Computed values

Calculations on C₁₀H₂₁Cl₂N₃OPt (space group P-1) with HSE06 yield a calculated band gap of 4.97 eV.